DFT results

NbNiRhAl3 [I4/mmm] by PET-OMat-S (machine-learned potential) -> S-wave velocity of the polycrystalline material 3.168 km/s, Debye temperature (elastic) 436.1 K